First-principles data

[PBEsol on rescaled r²SCAN geometries (VASP)] GaAs (F-43m, no. 216), Mn_Ga at the (111) CTB, rotational twin, charge state -1 (remark: not checked against measurements; uncertain by about 0.005 eV from the potential step across the fault): segregation energy (on the site nearest the fault plane, negative if bound, from the side of the polar fault on which the guest's energy is lower) = -0.015 eV
[RPBE on r²SCAN geometries] Ti (P63/mmc), Au on Ti's site at the top of the slip by 1/3[-12-10] on (10-10) (remark: not checked against measurements): segregation energy (on the site nearest the fault plane, negative if bound) = -0.010 eV, segregation energy (on the lowest site near the fault, negative if bound) = -0.259 eV
[r²SCAN+rVV10 on rescaled rev-vdW-DF2 geometries] single Zr-for-Si substitution 3.0 Å under the mixed Co–Si termination of CoSi(100) (remark: the same calculation in rev-vdW-DF2 missed its lab check on pure metals; the slab may have a lower magnetic state): segregation energy (from the like site 4.4 Å deep, negative if this site is favored) = -0.21 eV
[r²SCAN (VASP)] Ge (P63/mmc), interstitial Li at the I3 (T2) stacking fault on (0001), charge +1 (remark: not checked against measurements): segregation energy (on the lowest site in or beside the fault, negative if bound) = 0.025 eV
[BEEF-vdW on rescaled rev-vdW-DF2 geometries] Sb in place of one Ti atom 1.0 Å below the Si-terminated C49-TiSi2(021) surface, axes a < c < b, Sb relaxes off the site (remark: the same calculation in rev-vdW-DF2 missed its lab check on pure metals; the real surface would probably be partly covered by its own adatoms; metastable, as the impurity lies lower away from the site; reference state: metastable, as a structure with a displaced host atom lies over 1 eV lower): segregation energy (from the like site 4.5 Å deep, negative if this site is favored) = -3.41 eV
[r²SCAN+rVV10 on rescaled rev-vdW-DF2 geometries] Al in place of one N atom in the top plane of the TiN(100) surface, Al relaxes off the site (remark: the same calculation in rev-vdW-DF2 missed its lab check on pure metals; reference state: run without spin, though it may be magnetic): segregation energy (from the like site 4.3 Å deep, negative if this site is favored) = -5.61 eV
[RPBE on r²SCAN geometries] Hf (P63/mmc), Re on Hf's site at the I2 stacking fault on (0001) (remark: not checked against measurements; a lower structure may be missing): segregation energy (on the site nearest the fault plane, negative if bound) = 0.037 eV, segregation energy (on the lowest site near the fault, negative if bound) = -0.153 eV
[rev-vdW-DF2] Co/Si-terminated (110) face of CoSi2 with one niobium atom substituted at a top-layer cobalt site (remark: this method missed its lab check on pure metals; reference state: metastable, as the impurity lies lower away from the site): segregation energy (from the like site 3.8 Å deep, negative if this site is favored) = -1.20 eV